Simulation summary

crystal & symmetry & system & theory & remark & result \\
\hline
Ta3Pt4 & - & slab cut parallel to the (110) plane, ≈7 Å thick, Ta → Nb substitution at the outermost Ta sites & r²SCAN & - & density of states within about 0.2 eV of the Fermi energy 0.590 states/eV per atom \\
Ca4In2O & I41/amd & Sr substituting for Ca (13-fold site), 1 in 16 & SG4 & doubtful: it includes the strain energy of another functional's geometry & ΔE_sub 0.35 eV \\
orthorhombic LiCaBi & Pnma, orthorhombic & (100) facet, t_film = 11.5 Å & HSE06 & doubtful: it includes the strain energy of another functional's geometry & surface formation energy 0.87 J m-2 \\
orthorhombic Mg2SiO4 & Fddd, orthorhombic & (001) facet, t_film = 13.5 Å & LDA & doubtful: it includes the strain energy of another functional's geometry & surface formation energy 1.34 J m-2 \\
tetragonal AgIn4 & I4/mmm, tetragonal & (110) facet, t_film = 9.3 Å & PBEsol & - & electron work function 4.06 eV \\
Au2CuSn3 & C2/m & (100) surface, 6.5 Å film & HSE06 & doubtful & electron work function 4.44 eV \\
trigonal Li3CeSb2 & P-3m1, trigonal & (10-10) facet, t_film = 15.7 Å & PBEsol+SOC & - & surface formation energy 1.01 J m-2 \\
EuMgAl3 & F222 & - & r²SCAN & - & calculated band gap Eg 0.00 eV \\
monoclinic TiPt4Ni3Si8 & Pm, monoclinic & neutral Ti on the Ni site (TiNi) (site 2 of 3), 32-atom cell, μi = μi(pure element) & PBEsol & - & formation energy 0.17 eV \\
tetragonal CrPtPd6 & P4/mmm, tetragonal & Au-on-Pt substitution (AuPt), substituted fraction x = 1/4 & vdW-DF-C09 & doubtful & net spin magnetic moment per cell 9.25 Bohr magnetons \\
tetragonal NbCrNi14 & P4/mmm, tetragonal & Zn-on-Ni substitution (ZnNi) (site 1 of 5), substituted fraction x = 1/28 & PBEsol & doubtful & net spin magnetic moment per cell 6.238 Bohr magnetons \\
orthorhombic LaHfAu2Ga2 & Amm2, orthorhombic & neutral Hf on the Ga site (HfGa), 24-atom cell, μi = μi(pure element) & HSE06 & doubtful: it includes the strain energy of another functional's geometry & formation energy 2.12 eV \\
tetragonal BaZn2AlGe & I4mm, tetragonal & (100) facet, t_film = 8.9 Å & r²SCAN & - & surface formation energy 0.83 J m-2 \\
monoclinic BaSrAg4Sn2S4Se4 & P2, monoclinic & - & HSE06 & - & formation energy per atom -0.84 eV per atom \\
MgTaRu2 & Fm-3m & neutral Mg-on-Ru antisite, 32-atom cell & r²SCAN & - & average nearest-neighbor outward relaxation at the defect site 0.073 angstrom; maximum displacement of a host atom from its unrelaxed position 0.109 angstrom \\
tetragonal La2Pd2PAsO2 & P4mm, tetragonal & neutral La vacancy defect (VLa) (site 1 of 2), calculated in a cell of 32 atoms & optB86b-vdW & - & density of states within about 0.4 eV of the Fermi energy 0.342 states/eV per atom \\
tetragonal TiV2 & I4/mmm, tetragonal & - & PET-MAD-S 1.6 (machine-learned potential) & without LO-TO splitting & ω_max(Γ) 236 cm-1 \\
SrMgAu & Pnma & (001) surface, 13.4 Å film & MS1 & doubtful & density of states within about 0.2 eV of the Fermi energy 0.619 states/eV per atom \\
monoclinic CoAg3Cu2 & C2/m, monoclinic & (100) facet, t_film = 12.3 Å & HSE06 & - & calculated band gap Eg 0.00 eV \\
cubic Zn7Al & Fm-3m, cubic & Ge-on-Al substitution (GeAl), substituted fraction x = 1/4 & HSE06 & - & density of states within about 0.4 eV of the Fermi energy 0.275 states/eV per atom \\
orthorhombic BaInGaO4 & Imma, orthorhombic & - & MACE-MPA-0 (machine-learned potential) & - & highest Γ-point phonon frequency of the simulation cell 586.4 cm-1 \\
tetragonal Zr2GaSb3 & P-4m2, tetragonal & - & HSE06 & - & density of states within about 0.4 eV of the Fermi energy 0.288 states/eV per atom \\
monoclinic MnAuO3 & P21/m, monoclinic & - & PET-OMat-S (machine-learned potential) & not the ground state & VRH shear modulus G 36.28 GPa; VRH Young's modulus 93.01 GPa; Hill-averaged Poisson ratio 0.282; polycrystalline P-wave velocity 4.056 km s⁻¹; aggregate shear-wave velocity VS 2.235 km s⁻¹; θD from elastic constants 309.8 K \\
tetragonal CaMgP & I4/mmm, tetragonal & (100) facet, t_film = 4.1 Å & PBEsol & - & calculated min. direct gap 0.410 eV \\